Simulation summary

When CoRhH6 (R-3) is calculated with DFT (r2SCAN) (remark: doubtful), the average electron effective mass is 0.76 m₀.
When CdSiN2 (I-42d) (-2.4% biaxial strain in the (001) plane) is calculated with hybrid DFT (HSE06), the average electron effective mass is 0.34 m₀.
When In4GaP4As (I-4m2) is calculated with mBEEF, the average electron effective mass is 0.07 m₀.
We ran DFT (r2SCAN) on Zn2HgS2Te (I-4m2) and found that its average electron effective mass is 0.11 m₀.
When Na3Ba3As2Bi (P-62m) is calculated with SCAN, the average electron effective mass is 0.15 m₀.
We ran hybrid DFT (HSE06) on Sc2VAsO8 (I-4) and found that its average electron effective mass is 3.18 m₀.
When PbMgAsO4F (C2/c) (at the lattice parameters of CaMgAsO4F) is calculated with DFT-PBEsol (remark: doubtful), the average electron effective mass is 1.03 m₀.
We ran rMS-RPBEl on CB4Cl6O (R3m) (at 1 GPa) (remark: doubtful) and found that its average electron effective mass is 2.09 m₀.
We ran DFT (r2SCAN) on ScBi2FeO6 (R-3) (remark: doubtful) and found that its average electron effective mass is 1.91 m₀.
We ran rev-vdW-DF2 on As4SO7 (P-1) (at 6 GPa) (remark: doubtful) and found that its average electron effective mass is 1.29 m₀.
When Mg4HgPbSe4Te2 (Cm) (+3% biaxial strain in the (010) plane) is calculated with SCAN+rVV10, the average electron effective mass is 0.26 m₀.
We ran DFT-PBEsol on Cs3Rb2CuBiSb (R3m) and found that its average electron effective mass is 0.17 m₀.
We ran DFT (LDA) on Mg2Al2Se5 (P-3m1) and found that its average electron effective mass is 0.18 m₀.
We ran GFN1-xTB (tight binding) on anatase TiO2 (I41/amd) (under +1.5% shear between [001] and [110]) (remark: doubtful) and found that its average electron effective mass is 1.07 m₀. In experiments on unstrained TiO2 (anatase, I41/amd), the electron mass is 1 m_e (approximate).
We ran rMS-RPBEl on Y2SeO6 (I-42m) (at the lattice parameters of Y2SO6) and found that its average electron effective mass is 0.82 m₀.
When TlHBr2 (I4/mcm) (under +1.5% shear between [110] and [001]) is calculated with TASK, the average electron effective mass is 0.40 m₀.
We ran hybrid DFT (HSE06) on Rb2NaSbO4 (I-4) and found that its average electron effective mass is 0.46 m₀.
When C28H22O2S4 (P21/c) (pressurized to 1 GPa) is calculated with r2SCAN+rVV10, the average electron effective mass is 2.18 m₀.
When ZnAl2Se4 (R-3m) (under biaxial strain of +1% in the (0001) plane) is calculated with r2SCAN+D3(BJ) (remark: doubtful), the average electron effective mass is 0.38 m₀.
We ran DFT-PBEsol on CdZn7O8 (P3m1) and found that its average electron effective mass is 0.10 m₀.
We ran hybrid DFT (HSE06) on MgBe3Se4 (P-43m) (+3% (001) biaxial strain, out-of-plane dimension fixed) and found that its average electron effective mass is 0.42 m₀.
When C12H12CrO6 (R3) (pressurized to 0.5 GPa) is calculated with r2SCAN+rVV10 (remark: doubtful: the result may have an error that comes from the set-up or the analysis), the average electron effective mass is 6.37 m₀.
We ran MGGAC on Sr4Hf3O10 (I4/mmm) and found that its average electron effective mass is 0.51 m₀.
When tetragonal TlS (I4/mcm) is calculated with DFT-PBEsol (remark: doubtful: the gap is so narrow that the bands may be inverted), the average electron effective mass is 0.27 m₀. Experiment gives it an electron mass of 0.07 m_e (tetragonal).
We ran DFT (r2SCAN) on RbCdCl2Br (P4/mmm) (+2% uniaxial strain along [001]) and found that its average electron effective mass is 0.24 m₀.
When RbKSrCr2O8 (R3m) (under biaxial strain of +1.5% in the (0001) plane) is calculated with DFT-PBEsol, the average electron effective mass is 2.74 m₀.
We ran rev-vdW-DF2 on GaAlSe3 (Cmc21) (-1% uniaxial deformation along [001]) and found that its average electron effective mass is 0.13 m₀.
When C4OS5 (Pc) (at 2 GPa) is calculated with r2SCAN+D4, the average electron effective mass is 1.50 m₀.
We ran DFT-PBEsol on NaMgSb (P4/nmm) (-2% uniaxial strain along [110]) and found that its average electron effective mass is 0.39 m₀.
We ran DFT (r2SCAN) on CaSbAsO6 (P312) and found that its average electron effective mass is 0.43 m₀.
We ran hybrid DFT (HSE06) on Sr2NiF6 (P-3m1) (remark: doubtful) and found that its average electron effective mass is 4.36 m₀.
When C8H6Te2 (P21/c) (at 2 GPa) is calculated with DFT (r2SCAN), the average electron effective mass is 1.60 m₀.